Calculated properties

compound; space group; case; theory; direction-averaged hole mass m_h (harmonic mean) [m_0]; energy difference ΔE with respect to the unstrained lattice [meV/atom]; direction-averaged in-plane stress σ_ip (positive for tension) [GPa]
SrYAgSe3; #63; biaxial ε_∥ = +1%, (100) plane; PBEsol; 0.362; 1.345; 0.908